Within binary-encounter-Bethe (BEB) theory on G0W0 levels//ωB97X-D3(BJ), gaseous SnMe3(OSiMe3) (name: trimethyl(trimethylsiloxo)tin) (remark: this method missed its lab check) is found to have a σ_max (total electron-impact ionization) of 28.6 Å².
Within binary-encounter-Bethe (BEB) theory on Hartree-Fock orbitals with an ωB97M-V threshold, gaseous AsH2(OEt) (name: ethoxyarsine) (remark: this method missed its lab check) is found to have a σ_max (total electron-impact ionization) of 11.0 Å².
gaseous TiCl4(thf) (name: tetrachloro(tetrahydrofuran)titanium) was studied in binary-encounter-Bethe (BEB) theory on Hartree-Fock orbitals with an ωB97M-V threshold (remark: not checked against measurements), where its σ_max (total electron-impact ionization) equals 25.7 Å² and its incident electron energy at maximum ionization cross section equals 76 eV.
Within binary-encounter-Bethe (BEB) theory on G0W0 levels//ωB97X-D3(BJ), gaseous CI2 (name: diiodomethylene) (remark: this method missed its lab check) is found to have a σ_max (total electron-impact ionization) of 13.1 Å².
gaseous SnCl2(thf) (name: dichloro(tetrahydrofuran)tin) was studied in binary-encounter-Bethe (BEB) theory on Hartree-Fock orbitals with an ωB97M-V threshold (remark: this method missed its lab check), where its σ_max (total electron-impact ionization) equals 21.0 Å².
gaseous LiBr (name: lithium bromide) was studied in binary-encounter-Bethe (BEB) theory on G0W0 levels//ωB97X-D3(BJ) (remark: this method missed its lab check), where its σ_max (total electron-impact ionization) equals 7.71 Å².
Within binary-encounter-Bethe (BEB) theory on G0W0 levels//ωB97X-D3(BJ), gaseous SF6 (name: sulfur hexafluoride) (remark: this method missed its lab check) is found to have a σ_max (total electron-impact ionization) of 9.15 Å².
Within binary-encounter-Bethe (BEB) theory on Hartree-Fock orbitals with an ωB97M-V threshold, gaseous SnF4(OH2) (name: aquatetrafluorotin) (remark: this method missed its lab check; its ionization threshold is unsure) is found to have a σ_max (total electron-impact ionization) of 8.43 Å².
Within binary-encounter-Bethe (BEB) theory on G0W0 levels//ωB97X-D3(BJ), gaseous WI6 (name: tungsten hexaiodide) (remark: not checked against measurements) is found to have a σ_max (total electron-impact ionization) of 41.5 Å² and an incident electron energy at maximum ionization cross section of 51 eV.
Within binary-encounter-Bethe (BEB) theory on Hartree-Fock orbitals with an ωB97M-V threshold, gaseous SeO2Cl2 (name: dichlorodioxoselenium) (remark: this method missed its lab check) is found to have a σ_max (total electron-impact ionization) of 10.6 Å².
Within binary-encounter-Bethe (BEB) theory on Hartree-Fock orbitals with an ωB97M-V threshold, gaseous ZnBr (name: zinc monobromide) (remark: this method missed its lab check) is found to have a σ_max (total electron-impact ionization) of 7.36 Å².
Within binary-encounter-Bethe (BEB) theory on G0W0 levels//ωB97X-D3(BJ), gaseous SnMe3(OAc) (name: (acetato)trimethyltin) (remark: this method missed its lab check) is found to have a σ_max (total electron-impact ionization) of 21.6 Å².
Within binary-encounter-Bethe (BEB) theory on G0W0 levels//ωB97X-D3(BJ), gaseous RuOF3 (name: trifluorooxoruthenium) (remark: not checked against measurements) is found to have a σ_max (total electron-impact ionization) of 9.56 Å² and an incident electron energy at maximum ionization cross section of 110 eV.
Within binary-encounter-Bethe (BEB) theory on G0W0 levels//ωB97X-D3(BJ), gaseous V(NMe2)4 (name: tetrakis(dimethylamido)vanadium) (remark: not checked against measurements) is found to have a σ_max (total electron-impact ionization) of 40.6 Å² and an incident electron energy at maximum ionization cross section of 73 eV.
Within binary-encounter-Bethe (BEB) theory on G0W0 levels//ωB97X-D3(BJ), gaseous Hf(EtCp)(NMe2)2 (name: bis(dimethylamido)(ethylcyclopentadienyl)hafnium) (remark: not checked against measurements) is found to have a σ_max (total electron-impact ionization) of 42.0 Å² and an incident electron energy at maximum ionization cross section of 70 eV.
gaseous Ir(EtCp)(C2H4)2 (name: (ethylcyclopentadienyl)bis(ethylene)iridium) was studied in binary-encounter-Bethe (BEB) theory on G0W0 levels//ωB97X-D3(BJ) (remark: not checked against measurements), where its σ_max (total electron-impact ionization) equals 38.4 Å² and its incident electron energy at maximum ionization cross section equals 70 eV.
gaseous Ti(OMe)4(AsH3) (name: (arsine)tetramethoxotitanium) was studied in binary-encounter-Bethe (BEB) theory on G0W0 levels//ωB97X-D3(BJ) (remark: not checked against measurements), where its σ_max (total electron-impact ionization) equals 29.1 Å² and its incident electron energy at maximum ionization cross section equals 77 eV.
gaseous Co(EtCp)F (name: (ethylcyclopentadienyl)fluorocobalt) was studied in binary-encounter-Bethe (BEB) theory on Hartree-Fock orbitals with an ωB97M-V threshold (remark: not checked against measurements; its ionization threshold is unsure), where its σ_max (total electron-impact ionization) equals 18.4 Å² and its incident electron energy at maximum ionization cross section equals 84 eV.
Within binary-encounter-Bethe (BEB) theory on G0W0 levels//ωB97X-D3(BJ), gaseous Hf(NMe2)(OH)3 (name: (dimethylamido)trihydroxohafnium) (remark: not checked against measurements) is found to have a σ_max (total electron-impact ionization) of 19.7 Å² and an incident electron energy at maximum ionization cross section of 80 eV.
Within binary-encounter-Bethe (BEB) theory on G0W0 levels//ωB97X-D3(BJ), gaseous B(PH3) (name: (phosphine)boron) (remark: this method missed its lab check; a ground state's spin is unsure) is found to have a σ_max (total electron-impact ionization) of 8.03 Å².
Within binary-encounter-Bethe (BEB) theory on G0W0 levels//ωB97X-D3(BJ), gaseous Ge(OMe)3 (name: trimethoxogermanium) (remark: this method missed its lab check) is found to have a σ_max (total electron-impact ionization) of 17.8 Å².
Within binary-encounter-Bethe (BEB) theory on Hartree-Fock orbitals with an ωB97M-V threshold, gaseous SnCl2I2 (name: dichlorodiiodotin) (remark: this method missed its lab check) is found to have a σ_max (total electron-impact ionization) of 18.8 Å².
Within binary-encounter-Bethe (BEB) theory on G0W0 levels//ωB97X-D3(BJ), gaseous RhH(PF3)4 (name: hydridotetrakis(trifluorophosphine)rhodium) (remark: not checked against measurements) is found to have a σ_max (total electron-impact ionization) of 29.2 Å² and an incident electron energy at maximum ionization cross section of 105 eV.
Within binary-encounter-Bethe (BEB) theory on G0W0 levels//ωB97X-D3(BJ), gaseous ZrCl3(OiPr) (name: trichloro(isopropoxo)zirconium) (remark: not checked against measurements) is found to have a σ_max (total electron-impact ionization) of 24.3 Å² and an incident electron energy at maximum ionization cross section of 74 eV.
Within binary-encounter-Bethe (BEB) theory on Hartree-Fock orbitals with an ωB97M-V threshold, gaseous SiMeF (name: fluoro(methyl)silicon) (remark: this method missed its lab check) is found to have a σ_max (total electron-impact ionization) of 6.97 Å².
Within binary-encounter-Bethe (BEB) theory on Hartree-Fock orbitals with an ωB97M-V threshold, gaseous SiCl2(NMe2) (name: dichloro(dimethylamido)silicon) (remark: this method missed its lab check) is found to have a σ_max (total electron-impact ionization) of 16.3 Å².
Within binary-encounter-Bethe (BEB) theory on G0W0 levels//ωB97X-D3(BJ), gaseous VO(OH)2 (name: dihydroxooxovanadium) (remark: not checked against measurements) is found to have a σ_max (total electron-impact ionization) of 9.21 Å² and an incident electron energy at maximum ionization cross section of 95 eV.
Within binary-encounter-Bethe (BEB) theory on G0W0 levels//ωB97X-D3(BJ), gaseous TeCl(NiPr2) (name: chloro(diisopropylamido)tellurium) (remark: this method missed its lab check) is found to have a σ_max (total electron-impact ionization) of 29.0 Å².
gaseous Ir(OH) (name: hydroxoiridium) was studied in binary-encounter-Bethe (BEB) theory on G0W0 levels//ωB97X-D3(BJ) (remark: not checked against measurements), where its σ_max (total electron-impact ionization) equals 9.65 Å² and its incident electron energy at maximum ionization cross section equals 72 eV.
Within binary-encounter-Bethe (BEB) theory on G0W0 levels//ωB97X-D3(BJ), gaseous InCl2(OMe) (name: dichloro(methoxo)indium) (remark: this method missed its lab check) is found to have a σ_max (total electron-impact ionization) of 15.3 Å².
Within binary-encounter-Bethe (BEB) theory on Hartree-Fock orbitals with an ωB97M-V threshold, gaseous Mg(OH)(hfac) (name: (hexafluoroacetylacetonato)(hydroxo)magnesium) (remark: this method missed its lab check) is found to have a σ_max (total electron-impact ionization) of 18.3 Å².
gaseous La(allyl)3 (name: tris(allyl)lanthanum) was studied in binary-encounter-Bethe (BEB) theory on Hartree-Fock orbitals with an ωB97M-V threshold (remark: not checked against measurements), where its σ_max (total electron-impact ionization) equals 28.2 Å² and its incident electron energy at maximum ionization cross section equals 70 eV.